Simulation summary

monoclinic (P21/c) ZrO2 with Ge on 12.5% of the cation sites, with the dopants filling adjacent cation planes in turn, normal to the polar phase's b axis, stress-free, Zr28Ge4O64 cell; r2SCAN meta-GGA (remark: not checked against measurements; the monoclinic phase is strongly distorted); mean electronic dielectric constant 4.76